PBEsol gives TiFe2Ge [Fm-3m] (on the lattice of HfFe2Ge) a largest atomic spin magnetic moment of 0.000 Bohr magnetons.